Computed values

We ran HISS on a (100) film of YZnSn2 (about 9 Å thick, with Ge for the outermost Sn) and found that its WF is 3.90 eV.
We ran MS-B86bl on a neutral Cu-on-Al antisite in cubic intermetallic Cu$_{7}$Al in Fm$\bar{3}$m (32-atom cell, Cu-rich growth conditions) (remark: doubtful: it includes the strain energy of another functional's geometry) and found that its energy of formation is 0.03 eV.